{"compound": "clean (100)-oriented TiN surface", "system": "RuO4 adsorbed on a full inhibitor layer of methanesulfonic acid (bound by MeSO3H → CH3SO3* + ½ H2; 5.6 per nm²), supercell area of 1.78 nm²", "method": "optB88-vdW//r2SCAN+rVV10", "remark": "not checked against measurements; its electronic state is in doubt; the adsorbed precursor is ionized, so this holds only at about one per cell", "molecular adsorption energy (negative if bound) [eV]": -0.75}
{"compound": "a-SiO2 slab with 4.1 surface OH per nm²", "system": "reaction Mo(CO)6 → Mo(CO)5* + CO at a full inhibitor layer of (dimethylamino)dimethyl(octyl)silane (bound by SiMe2(nOct)(NMe2) + H* → SiC10H23* + C2H7N; 2.8 per nm²), supercell area of 1.45 nm²", "method": "r2SCAN+rVV10", "remark": "an unconfirmed saddle; one patch of a glass that a learned potential made; the slab has a lower form", "reacting Mo-O distance at the transition state [Å]": 2.67, "reacting Mo-C distance at the transition state [Å]": 3.07}
{"compound": "a-Al2O3 slab with 7.2 surface OH per nm²", "system": "reaction O-H* + MoCl5 → O-MoCl4* + HCl at a full inhibitor layer of trimethoxy(phenyl)silane (bound by SiPh(OMe)3 + H* → SiC8H11O2* + CH4O; 1.8 per nm²), less one molecule per cell,, 1.11 nm² surface unit cell, gas-phase pressure of 10 Pa", "method": "transition-state theory on HSE06-D3(BJ)//r2SCAN+rVV10", "remark": "not checked against measurements; one patch of a glass that a learned potential made; the slab has a lower form; with estimated vibrations", "Arrhenius activation energy of the reaction from the adsorbed state (400 °C) [eV]": 0.63, "log10 of the rate constant of the reaction from the adsorbed state in s⁻¹ (400 °C)": 8.5, "log10 of the reverse rate constant in s⁻¹ (400 °C)": 7.1, "log10 of the reaction probability per collision (400 °C)": 0.0}
{"compound": "clean ruthenium (0001) surface", "system": "reaction [C4H9S]* + SiH2(NEt2)2 → NEt2* + [C4H9S]SiH2(NEt2) (SiH2(NEt2)2 = bis(diethylamino)silane) at a full inhibitor layer of butanethiol (bound by BuSH → C4H9S* + ½ H2; 5.7 per nm²), 1.57 nm² surface unit cell, gas-phase pressure of 10 Pa", "method": "transition-state theory on optB88-vdW//r2SCAN+rVV10", "remark": "not checked against measurements; from a constrained structure, not a true saddle; the final products' energy is unknown; with estimated vibrations", "log10 of the net rate per site in s⁻¹, ignoring competing reactions (150 °C)": -83.4, "log10 of the net rate per site in s⁻¹, ignoring competing reactions (250 °C)": -68.1, "log10 of the net rate per site in s⁻¹, ignoring competing reactions (350 °C)": -57.7}
{"compound": "clean tungsten (110) surface", "system": "reaction AlCl3 → AlCl2* + Cl* at a full inhibitor layer of aniline (bound by aniline → C6H6N* + ½ H2; 2.7 per nm²), 1.48 nm² surface unit cell, gas-phase pressure of 10 Pa", "method": "transition-state theory on rev-vdW-DF2//r2SCAN+rVV10", "remark": "not checked against measurements; the inhibitors move aside, over an unknown barrier; with estimated vibrations", "log10 of the rate constant of the reaction from the adsorbed state in s⁻¹ (250 °C)": 4.6}
{"compound": "bare TiC(100)", "system": "reaction Ru(tmm)(CO)3 → Ru(tmm)(CO)2* + CO* (Ru(tmm)(CO)3 = tricarbonyl(trimethylenemethane)ruthenium), 1.21 nm² cell, gas at 10 Pa", "method": "transition-state theory on r2SCAN+rVV10", "remark": "this method missed its lab check on sticking probabilities; a lower, reacted state exists", "log10 of the prefactor of the reaction from the adsorbed state in s⁻¹ (250 °C)": 12.6, "log10 of the rate constant of the reaction from the adsorbed state in s⁻¹ (250 °C)": 5.4}
{"compound": "uncovered cubic TaN(100) in a distorted form", "system": "pyridine adsorbed, 1.54 nm² surface unit cell, gas-phase pressure of 10 Pa", "method": "transition-state theory on r2SCAN+rVV10", "remark": "not checked against measurements; a structure isn't fully relaxed; the ideal slab's distortion is peculiar to this cell", "log10 of the equilibrium fractional coverage by the intact molecule, ignoring reactions (250 °C)": 0.0}
{"compound": "a-HfO2 slab with 6.7 surface OH per nm²", "system": "reaction C6H4N3* + H2O → benzotriazole + OH* at a full inhibitor layer of benzotriazole (bound by benzotriazole + OH* → C6H4N3* + H2O; 4.2 per nm²), 1.19 nm² surface unit cell, gas-phase pressure of 10 Pa", "method": "transition-state theory on r2SCAN+rVV10", "remark": "this method missed its lab check on layers' densities and losses; one patch of a glass that a learned potential made; the loss may only thin the layer", "log10 of the net rate per site in s⁻¹, ignoring competing reactions (150 °C)": 3.6, "log10 of the net rate per site in s⁻¹, ignoring competing reactions (250 °C)": 4.2, "log10 of the net rate per site in s⁻¹, ignoring competing reactions (350 °C)": 4.4, "log10 of the net rate per site in s⁻¹, ignoring competing reactions (450 °C)": 4.4}
{"compound": "H-terminated Si0.5Ge0.5(100)-(2×1) (one H per dimer atom)", "system": "reaction Ge-H* + SiH3Cl → Ge-Cl* + SiH4, supercell area of 1.22 nm²", "method": "rev-vdW-DF2//r2SCAN+rVV10", "remark": "r2SCAN+rVV10 missed its lab check on barriers; one random arrangement of the alloy", "activation barrier (from the adsorbed state) [eV]": 1.41, "transition-state energy (relative to the separated reactants) [eV]": 1.14}
{"compound": "bare NiAl(110)", "system": "reaction MoO2Cl2 → MoO2Cl2* (between the inhibitors) at a full inhibitor layer of butanethiol (bound by BuSH → C4H9S* + ½ H2; 6.5 per nm²), less one molecule per cell,, 0.92 nm² cell", "method": "r2SCAN+rVV10", "remark": "not checked against measurements; the reference layer relaxed to a lower form; the top may be a constrained point on the way into the layer", "transition-state energy (relative to the separated reactants) [eV]": -0.04}
{"compound": "amorphous MoO3 with 4.1 OH/nm² (model of the native oxide on Mo)", "system": "bis(cyclopentadienyl)ruthenium adsorbed, supercell area of 1.46 nm²", "method": "optB88-vdW//r2SCAN+rVV10", "remark": "not checked against measurements; a structure isn't fully relaxed; an electron probably moves on adsorption; its electronic state is in doubt; one patch of a glass that a learned potential made; the adsorbed molecule is an ion", "molecular adsorption energy (negative if bound) [eV]": -1.19}
{"compound": "model Ru native oxide: disordered RuO2 overlayer on Ru(0001), 3.8 OH per nm²", "system": "reaction C3H9OSi* + H2O → C3H10OSi + OH* at a full inhibitor layer of (dimethylamino)trimethylsilane (bound by SiMe3(NMe2) + H* → SiC3H9* + C2H7N; 2.5 per nm²), supercell area of 1.57 nm²", "method": "r2SCAN+rVV10", "remark": "this method missed its lab check on layers' densities and losses; one patch of a glass that a learned potential made", "reaction energy (from the separated reactants to the separated products) [eV]": 0.67}
{"compound": "β-Si3N4(0001) covered with Cl (6.0 nm⁻²) and NH (6.0 nm⁻²)", "system": "reaction MoF6 → MoF5(Cl)* + F* (in which the surface's Si-Cl bond parts, with what it took from the surface in brackets), 1.50 nm² surface unit cell, gas-phase pressure of 10 Pa", "method": "transition-state theory on HSE06-D3(BJ)//r2SCAN+rVV10", "remark": "r2SCAN+rVV10 missed its lab check on sticking probabilities; a product has no bond to the surface, and might desorb", "log10 of the net rate per site in s⁻¹, ignoring competing reactions (150 °C)": -20.3, "log10 of the net rate per site in s⁻¹, ignoring competing reactions (250 °C)": -16.5, "log10 of the net rate per site in s⁻¹, ignoring competing reactions (350 °C)": -13.9, "log10 of the net rate per site in s⁻¹, ignoring competing reactions (450 °C)": -12.0}
{"compound": "clean copper (110) surface", "system": "reaction [C6H5N]H* + Hf(NMe2)4 → [C6H5N]Hf(NMe2)3* + HNMe2 (Hf(NMe2)4 = tetrakis(dimethylamido)hafnium) at a full inhibitor layer of aniline (bound by aniline → C6H6N* + ½ H2; 3.7 per nm²), 1.08 nm² surface unit cell, gas-phase pressure of 10 Pa", "method": "transition-state theory on r2SCAN+rVV10", "remark": "not checked against measurements; a lower path may exist; an unconfirmed saddle; with estimated vibrations", "log10 of the prefactor of the reaction from the adsorbed state in s⁻¹ (250 °C)": 9.9, "log10 of the rate constant of the reaction from the adsorbed state in s⁻¹ (250 °C)": -8.4}
{"compound": "clean tungsten-terminated WC(0001)", "system": "reaction Ru(tmm)(CO)3 → C7H5O3Ru* + H* (by C-H scission; Ru(tmm)(CO)3 = tricarbonyl(trimethylenemethane)ruthenium) at a full inhibitor layer of aniline (bound by aniline → C6H6N* + ½ H2; 3.4 per nm²), less one molecule per cell,, supercell area of 0.88 nm²", "method": "optB88-vdW//r2SCAN+rVV10", "remark": "not checked against measurements; the layer has a lower form", "transition-state energy (relative to the separated reactants) [eV]": -1.36, "activation barrier (from the adsorbed state) [eV]": 0.34, "shift of the transition-state energy by the inhibitor (inhibited less uninhibited surface, each at its best site) [eV]": 3.61, "reaction energy (from the separated reactants to the adsorbed products) [eV]": -2.37}
{"compound": "bare Ir(111)", "system": "MoCl5 adsorbed on a full inhibitor layer of aniline (bound by aniline → aniline*; 1.3 per nm²), less one molecule per cell,, 1.59 nm² cell, gas at 10 Pa", "method": "transition-state theory on optB88-vdW//r2SCAN+rVV10", "remark": "not checked against measurements; with estimated vibrations", "log10 of the equilibrium fractional coverage by the intact molecule, ignoring reactions (400 °C)": 0.0}
{"compound": "4H-SiC(0001) with 1 ML of H (one atop each surface Si)", "system": "reaction Si-H* + Hf(OtBu)4 → Si-OtBu* + HfH(OtBu)3 (Hf(OtBu)4 = tetrakis(tert-butoxo)hafnium), 1.56 nm² surface unit cell, gas-phase pressure of 10 Pa", "method": "transition-state theory on HSE06-D3(BJ)//r2SCAN+rVV10", "remark": "r2SCAN+rVV10 missed its lab check on sticking probabilities; a lower path may exist; on the hexagonally stacked one of this polytype's two terraces; with estimated vibrations", "log10 of the rate constant of the reaction from the adsorbed state in s⁻¹ (250 °C)": -19.3}
{"compound": "amorphous WO3 with 4.1 OH per nm² (a model of tungsten's native oxide), carrying the product of MoF6 → MoF5* + F*", "system": "reaction MoF5* + H2 → MoHF4* + HF, supercell area of 1.46 nm²", "method": "r2SCAN+rVV10", "remark": "not checked against measurements; a higher saddle may lie on the way; an unconfirmed saddle; one patch of a glass that a learned potential made; the precursor's own reaction is doubtful", "activation barrier (from the adsorbed state) [eV]": 1.60, "transition-state energy (relative to the separated reactants) [eV]": 1.49}
{"compound": "amorphous Ta2O5 with an OH density of 4.7 nm⁻² and an adsorbed O-Mo(C6H6)(C6H6·H)* left by O-H* + Mo(C6H6)2", "system": "H2 adsorbed, supercell area of 1.27 nm²", "method": "transition-state theory on rev-vdW-DF2//r2SCAN+rVV10", "remark": "not checked against measurements; one patch of a glass that a learned potential made; the slab has a lower form", "log10 of the rate constant of molecular desorption in s⁻¹ (150 °C)": 12.7, "log10 of the rate constant of molecular desorption in s⁻¹ (250 °C)": 12.7, "log10 of the rate constant of molecular desorption in s⁻¹ (350 °C)": 12.7, "log10 of the rate constant of molecular desorption in s⁻¹ (450 °C)": 12.6}